With DFT-PBEsol, we obtain for orthorhombic perovskite NaOsO₃ a C33 of 262 GPa, a C44 of 67.4 GPa and a C66 of 72.3 GPa.